DFT results

| Crystal | Space group | Theory | Birefringence in HSE06 | Refractive index in HSE06 |
|---|---|---|---|---|
| gallium tin oxide (Ga2SnO4) | Ama2, #40 | HSE06, on the structure from r2SCAN, of the electrons alone, at long wavelengths | 0.078 | 1.934 |